Relaxed structures from a DFT study of an In vacancy near the interface of Al2O3 on In-terminated InP(001)

They can include metastable forms and reference structures, such as a clean host or a free molecule. Learned potentials proposed many of the starting structures, and made any amorphous part.

A periodic cell (Al116H4In111O196P96, charge -3), relaxed in HSE06:
523
Lattice="11.8136 11.8136 0 -11.8136 11.8136 0 0.3338 0.4991 31.6408" pbc="T T T"
In -5.386 5.71 0.016
In -5.388 17.529 0.012
In -2.835 3.062 0.149
O -3.961 10.811 0.098
O 7.858 10.811 0.102
In 0.507 11.945 0.08
In -11.304 11.951 0.074
In -2.842 14.875 0.145
In 2.744 3.321 0.237
In -0.323 6.307 0.168
In 2.738 15.131 0.239
In -0.328 18.12 0.168
In -5.75 11.842 0.433
In 6.067 11.841 0.436
In -2.906 9.218 0.888
In 8.911 9.219 0.898
In -8.884 9.096 0.979
In 2.93 9.095 0.984
P 4.513 4.748 1.569
P 4.513 16.557 1.568
P -1.528 4.65 1.698
P -4.401 13.583 1.703
P 7.416 13.584 1.703
P -1.533 16.462 1.696
P 1.538 1.713 1.822
P 1.358 7.42 1.843
P -4.5 7.476 1.777
P 7.312 7.478 1.776
P 1.536 13.524 1.827
P 1.358 19.234 1.839
P -1.19 10.761 1.858
P 10.63 10.766 1.857
P -7.27 10.63 2.045
P 4.543 10.632 2.046
In 0.003 3.197 3.194
In 3.056 6.076 3.229
In -2.852 12.112 3.213
In 8.964 12.114 3.212
In -0.001 15.009 3.193
In -5.916 15.079 3.154
In 5.898 15.078 3.156
In 3.056 17.889 3.225
In -2.966 6.088 3.266
In 0.037 9.109 3.322
In -2.969 17.902 3.262
In 0.039 20.923 3.319
In -5.841 8.985 3.374
In 5.973 8.986 3.374
In -8.845 12.141 3.389
In 2.968 12.14 3.393
P -4.434 4.636 4.744
P 1.538 4.622 4.689
P -1.456 7.579 4.722
P -4.32 10.566 4.69
P 7.495 10.568 4.687
P -7.283 13.589 4.745
P 4.533 13.588 4.747
P 1.538 16.436 4.686
P -4.435 16.451 4.742
P -1.458 19.396 4.715
P -1.45 1.772 4.75
P -7.397 7.582 4.787
P 4.419 7.584 4.786
P -10.269 10.558 4.793
P 1.545 10.557 4.795
P -1.451 13.584 4.751
In 0.024 0.248 6.206
In -2.933 3.199 6.243
In 2.999 3.19 6.228
In -5.874 6.121 6.242
In 0.07 6.123 6.184
In 5.941 6.123 6.241
In -2.892 9.086 6.216
In 8.919 9.085 6.212
In -5.822 12.038 6.183
In 5.992 12.035 6.186
In 0.025 12.062 6.209
In -2.935 15.013 6.24
In 2.998 15 6.226
In 0.064 17.936 6.173
In -8.819 9.096 6.283
In 2.998 9.095 6.285
P 1.52 1.705 7.682
P -1.422 4.671 7.679
P 4.465 4.657 7.707
P -4.387 7.62 7.681
P 1.51 7.599 7.701
P 7.426 7.624 7.679
P -7.31 10.586 7.688
P -1.428 10.565 7.684
P 4.507 10.583 7.689
P 10.381 10.568 7.683
P -4.385 13.509 7.699
P 1.525 13.517 7.684
P 7.432 13.506 7.703
P -1.421 16.487 7.672
P 4.464 16.465 7.707
P 1.499 19.414 7.695
In 0.048 3.186 9.173
In 3.002 6.138 9.19
In -2.889 6.158 9.169
In -5.852 9.096 9.18
In 0.038 9.089 9.184
In 5.953 9.088 9.189
In -2.896 12.039 9.181
In 3 12.039 9.179
In 8.91 12.03 9.188
In -8.812 12.05 9.172
In -5.862 14.996 9.182
In 0.042 14.995 9.167
In 5.948 14.986 9.185
In 2.982 17.938 9.174
In -2.895 17.964 9.159
In 0.019 20.895 9.179
P -1.421 1.7 10.644
P -4.373 4.673 10.621
P 1.506 4.676 10.64
P 4.492 7.594 10.649
P -4.368 10.556 10.643
P 1.512 10.568 10.636
P -7.35 13.533 10.645
P -1.411 13.51 10.638
P 4.473 13.518 10.647
P -4.367 16.488 10.619
P 1.502 16.483 10.644
P 4.477 19.404 10.621
P 1.498 22.385 10.626
P -1.418 7.604 10.66
P 7.437 10.556 10.652
P -1.439 19.42 10.667
In -2.882 3.215 12.111
In 2.995 3.227 12.123
In -2.878 9.096 12.149
In 2.964 9.052 12.113
In 5.957 12.039 12.138
In -5.827 12.073 12.102
In -2.884 15.014 12.1
In 2.967 14.985 12.118
In 5.972 17.955 12.132
In 2.956 20.861 12.064
In 5.995 6.136 12.157
In 0.08 6.156 12.185
In 8.861 9.05 12.161
In 0.042 12.029 12.174
In 11.849 12.033 12.159
In 0.026 17.928 12.168
P -7.356 10.53 13.454
P 4.462 10.53 13.504
P 1.49 1.77 13.585
P -1.427 4.664 13.624
P 4.492 4.664 13.591
P -4.349 7.592 13.6
P 1.524 7.627 13.649
P -1.432 10.547 13.629
P 10.335 10.543 13.608
P -4.353 13.557 13.555
P 1.505 13.556 13.605
P 7.45 13.57 13.556
P -1.42 16.432 13.639
P 4.48 16.454 13.565
P 1.505 19.438 13.62
P 7.438 7.592 13.689
In -8.785 12.041 14.896
In -5.821 9.175 14.964
In 2.923 11.929 15
In 2.992 17.901 15.04
In 3.147 6.252 15.117
In 5.792 9.046 15.114
In -2.844 12.138 15.081
In 8.865 12.07 15.065
In -5.835 15.006 15.066
In 5.934 14.979 15.079
In -0.068 20.833 15.116
In -0.004 3.196 15.163
In -2.816 6.188 15.164
In 0.049 9.11 15.234
In -0.035 14.898 15.199
In -2.91 17.844 15.165
P 7.226 10.733 16.444
P -4.516 10.758 16.447
P -7.116 13.214 16.405
P 4.627 13.262 16.415
P 4.601 19.383 16.418
P 1.398 22.544 16.368
P 1.707 4.588 16.478
P 1.76 10.387 16.541
P 10.365 13.459 16.627
P 7.451 16.407 16.584
P 1.544 16.465 16.555
P -1.275 7.469 16.708
P 4.31 7.794 16.725
P -1.291 13.29 16.704
P -4.386 16.364 16.671
P -1.351 19.249 16.714
In 2.949 20.9 17.429
In -2.962 9.093 17.498
In 8.749 9.08 17.523
In -8.738 14.612 17.611
In 3.043 14.719 17.639
In 6.156 6.492 17.808
In -5.473 6.421 17.935
In 0.277 0.446 18.143
In -2.891 14.689 18.07
In 8.777 14.782 18.14
O 1.473 7.904 18.312
In 0.929 11.827 18.433
In -5.734 12.105 18.433
In 5.986 12.117 18.428
In 0.455 17.943 18.39
O 1.475 19.731 18.351
In 1.248 5.975 18.52
O -4.527 8.101 18.562
O 7.252 8.07 18.584
O 1.496 1.997 18.788
O 1.546 13.793 18.797
O -4.05 13.181 19.137
O 7.716 13.191 19.136
O -7.439 15.099 19.151
O 4.414 15.131 19.152
H -2.227 15.776 19.25
H -2.283 3.959 19.33
O -9.137 10.097 19.296
O -3.185 10.194 19.35
O 8.566 10.194 19.357
O 2.318 10.482 19.515
Al 1.33 8.977 19.629
O 3.196 5.887 19.706
O -7.491 12.459 19.74
O 3.361 17.804 19.669
Al 1.291 20.771 19.737
O -6.186 10.216 19.805
O 5.538 10.23 19.797
O 4.3 12.498 19.771
Al -4.671 9.271 19.885
Al 7.042 9.267 19.876
O 0.667 16.393 19.872
O -5.883 17.672 19.89
O 0.69 4.548 19.981
Al 4.528 4.793 19.979
O -0.412 9.297 19.965
Al 4.574 16.633 19.987
O 6.051 17.633 19.95
O -0.408 21.143 19.997
O -0.29 11.767 20.13
O 11.467 11.768 20.055
Al 1.092 14.711 20.211
Al 1.106 2.867 20.261
Al -1.692 10.613 20.286
Al 10.044 10.617 20.3
Al -7.845 10.811 20.3
Al 3.86 10.853 20.306
O -0.107 18.75 20.622
Al -7.449 14.012 20.725
Al 4.339 14.049 20.734
O 0.061 6.985 20.849
Al -3.859 13.215 20.936
Al 7.909 13.218 20.939
O -0.431 2.425 21.022
O 2.36 8.397 21.029
O -0.404 14.267 21.037
O -5.584 13.974 21.112
O 6.212 13.995 21.132
Al 3.056 18.604 21.143
O 2.237 20.122 21.1
Al 3.001 6.809 21.17
O 2.558 14.755 21.219
O 2.576 2.874 21.252
O 9.474 12.237 21.327
O -2.3 12.277 21.345
O -4.66 8.219 21.367
O 7.098 8.215 21.364
Al 0.412 17.289 21.358
Al 0.416 5.465 21.452
Al -5.635 6.708 21.516
Al 6.14 6.689 21.468
Al -0.81 8.355 21.515
Al -0.88 20.131 21.49
O -2.233 9.58 21.639
O -7.095 15.807 21.565
O 4.721 15.839 21.583
O -2.276 21.332 21.601
O 8.494 14.85 21.702
O -3.308 14.866 21.69
Al -0.449 12.57 21.764
Al 11.326 12.558 21.757
O -8.668 10.635 21.973
Al -1.596 3.222 22.131
O 4.49 6.857 22.111
O 3.24 10.665 22.067
O -4.527 11.95 22.135
Al -1.58 15.048 22.129
Al -5.134 15.466 22.093
Al 6.659 15.482 22.119
O 2.072 17.447 22.124
O 4.515 18.717 22.135
O 2.103 5.617 22.199
O 7.255 11.965 22.152
O -7.553 12.958 22.333
O -0.949 4.851 22.414
O 4.225 13.048 22.368
O -0.92 16.69 22.375
O -10.623 12.681 22.54
O -4.926 17.242 22.498
O 6.89 17.249 22.545
Al 3.046 4.036 22.59
O -1.974 7.404 22.644
Al 2.171 9.282 22.578
O 1.215 12.713 22.571
Al 3.031 15.878 22.578
O -1.999 19.181 22.625
Al 2.123 21.058 22.614
Al 8.415 8.549 22.651
Al -3.355 8.579 22.667
O 0.361 9.121 22.673
O 0.304 20.848 22.677
Al -5.877 12.877 22.788
Al 5.902 12.901 22.801
Al -2.868 11.51 22.988
Al 8.899 11.509 22.997
Al -8.989 12.131 22.967
Al 2.837 12.145 23.023
O 10.801 11.446 23.193
O -0.985 11.498 23.247
O -0.894 2.298 23.472
O -0.88 14.168 23.498
Al -1.612 6.018 23.629
O -5.344 14.483 23.551
O 6.463 14.494 23.576
Al -1.6 17.811 23.619
O 1.565 3.689 23.762
O 2.847 8.087 23.752
O 8.489 9.965 23.837
O 1.584 15.534 23.771
O 2.852 19.903 23.777
Al 0.963 2.013 23.935
O 4.116 4.715 23.865
Al 3.762 6.53 23.924
O -3.311 9.987 23.859
O 4.107 16.559 23.87
O -4.246 7.713 24.019
O 7.556 7.692 24.018
Al -0.036 10.252 23.983
Al 0.971 13.859 23.951
Al 3.791 18.37 23.953
Al -0.085 22.02 23.962
Al -4.62 6.019 24.236
O -3.027 12.917 24.158
O 8.774 12.9 24.171
Al -4.609 17.803 24.195
O 1.74 22.12 24.231
O 1.781 10.342 24.267
O -2.92 16.992 24.429
O -2.927 5.207 24.459
O -9.065 13.021 24.526
O -0.143 6.343 24.593
O -5.706 12.253 24.581
O 6.087 12.255 24.593
O 2.749 13.042 24.571
O -0.145 18.159 24.595
Al 1.134 5.08 24.846
Al 7.274 13.546 24.79
Al -4.526 13.552 24.776
O 5.241 6.812 24.852
Al 1.143 16.909 24.861
O 5.267 18.658 24.869
Al -1.574 13.461 25.1
Al 10.229 13.454 25.107
Al 2.37 8.951 25.22
Al 2.356 20.765 25.237
Al -3.675 8.965 25.278
Al 8.132 8.95 25.272
O 0.202 1.414 25.412
O 2.569 5.923 25.37
O -0.837 9.572 25.407
O 0.211 13.261 25.431
Al -6.823 16.412 25.385
Al 4.989 16.385 25.387
O -5.076 16.586 25.398
O 6.731 16.589 25.417
O 2.573 17.761 25.389
O -0.857 21.376 25.409
O -5.492 9.581 25.6
O 6.319 9.57 25.588
O -2.404 7.605 25.759
O -2.413 19.404 25.754
Al -3.357 4.138 25.902
Al -0.485 7.765 25.856
Al -3.355 15.948 25.899
Al -0.497 19.57 25.862
O -1.663 3.32 25.995
Al -6.441 8.172 26.05
Al 5.371 8.15 26.021
Al -8.159 13.226 26.039
O -1.666 15.14 26.011
Al -5.763 11.264 26.053
Al 6.042 11.25 26.059
Al 3.658 13.219 26.071
O -7.255 14.805 26.128
O 4.568 14.795 26.141
O -4.047 14.315 26.232
O 7.772 14.315 26.237
O 3.697 8.734 26.345
O 0.991 4.284 26.444
O 1.217 8.304 26.365
O 1.203 20.12 26.377
O 3.688 20.566 26.357
O -2.118 12.292 26.507
O 9.693 12.286 26.51
O 0.998 16.106 26.455
O -7.27 11.846 26.741
O 4.542 11.831 26.764
O -3.251 9.734 26.888
O 8.556 9.727 26.88
Al -1.571 10.526 26.867
Al 10.234 10.521 26.874
Al 0.719 0.977 26.991
O 4.459 5.342 27.017
Al 0.727 12.798 27.001
O 4.464 17.15 27.018
Al 2.576 5.09 27.119
Al 2.582 16.909 27.136
Al -0.438 3.594 27.241
O -0.75 6.547 27.198
Al -2.512 6.655 27.231
O 6.515 7.468 27.247
O 0.219 11.187 27.244
Al -0.432 15.404 27.244
O -0.759 18.357 27.202
Al -2.523 18.465 27.233
O 0.217 22.993 27.242
O -5.289 7.471 27.256
O -9.455 13.257 27.293
O 2.364 13.257 27.323
O -3.204 5.063 27.442
O -4.909 12.094 27.42
O 6.905 12.091 27.417
O -3.22 16.878 27.438
Al -3.425 13.121 27.589
Al 8.387 13.118 27.593
Al 2.57 8.089 27.727
Al 2.566 19.904 27.738
Al -7.045 15.473 27.881
Al 4.776 15.47 27.891
O -0.296 2 28.049
O 1.902 6.428 28.097
O -0.292 13.815 28.062
O 1.899 18.246 28.111
Al -4.166 8.871 28.243
Al 7.636 8.871 28.239
Al 5.511 6.341 28.265
Al 5.52 18.15 28.265
O 3.028 3.8 28.354
O -1.016 9.432 28.415
O 3.038 15.619 28.37
O -1.024 21.247 28.417
Al 0.25 6.14 28.549
O 4.119 7.561 28.546
Al -6.456 12.197 28.526
Al 5.359 12.188 28.534
O 4.126 19.375 28.537
O 6.084 9.694 28.649
O -6.963 13.91 28.629
O 4.857 13.905 28.636
O -5.699 16.456 28.644
O 6.125 16.453 28.644
Al 0.245 17.953 28.554
O -2.991 7.483 28.657
O -5.721 9.689 28.656
O -3 19.298 28.655
O -0.161 4.437 28.819
O 1.982 9.538 28.843
Al 0.39 10.375 28.768
O -3.304 14.512 28.751
O 8.523 14.51 28.752
O -0.163 16.251 28.823
O 1.976 21.349 28.848
Al 0.384 22.187 28.77
Al -8.781 13.749 28.922
Al 3.04 13.75 28.946
Al -3.974 16.085 28.906
Al 7.851 16.085 28.909
O -2.631 12.158 29.059
O 9.184 12.155 29.059
O -8.15 11.957 29.322
O 3.669 11.96 29.346
Al -1.165 13.037 29.422
Al 10.648 13.042 29.418
Al -6.658 8.558 29.567
Al 5.151 8.562 29.566
Al -1.814 8.409 29.665
O -3.336 9.559 29.746
O 8.469 9.558 29.742
Al -1.824 20.222 29.667
O -0.346 7.114 29.811
O -0.357 18.927 29.812
O -5.741 7.084 29.948
O 6.076 7.092 29.944
O -0.036 11.713 29.908
O -0.038 23.529 29.904
Al -8.807 10.514 29.954
Al 3.005 10.512 29.96
Al -3.809 11.215 29.976
Al 8.009 11.214 29.981
O -5.4 12.052 30.023
O 6.421 12.05 30.027
O 1.716 2.154 30.136
Al 0.553 3.498 30.171
O 1.716 13.97 30.152
Al 0.548 15.31 30.176
O -3.724 4.834 30.627
O -3.73 16.649 30.625
O -0.927 2.499 30.721
O -7.665 9.381 30.703
O 4.149 9.382 30.709
O -0.931 14.311 30.724
H 4.251 14.85 30.863
H -7.56 14.858 30.857
O 1.267 4.733 31.204
O 1.262 16.547 31.208
O -1.46 8.437 31.422
O -9.705 10.85 31.421
O 2.102 10.841 31.425
O -1.464 20.255 31.421
